Calculated properties

- C₂Ca₂CoN₂ (Ibam), gallium-for-cobalt substitution, 1-in-4 replacement: DFT (PBEsol) ΔE_sub 2.81 eV
- ordered SnAs₀.₈P₀.₂ (I4/mmm), (001) surface plane, 14.2 Å thick film: DFT (PBEsol) E_vac − EF 4.24 eV
- ringwoodite (dimagnesium silicate): PBEsol+D3(BJ) theoretical max. energy gap near EF 4.894 eV, theoretical gap between the highest occupied and lowest unoccupied levels 4.894 eV [experimental value: Mg2SiO4 (forsterite, Pnma): band gap = 8.8 eV]
- Ag₂MoPd₉ (P4/mmm): r2SCAN meta-GGA unit-cell parameter a 3.933 Å, length of lattice vector c 11.85 Å